Computed values

r2SCAN gives La2Ni3PdGa2 in P3m1 a reflection dip wavelength λ_dip of 690 nm and a dip reflectivity R_dip of 50 %.
r2SCAN gives ZnRh2Ti3 in P-3m1 a reflection dip wavelength λ_dip of 490 nm and a dip reflectivity R_dip of 45 %.